Ti2RhNiSb2 in R3m, neutral Ni vacancy defect, 24-atom host supercell, chemical potentials taken from the elemental phases by WC (remark: doubtful: it includes the strain energy of another functional's geometry) → E_f 0.91 eV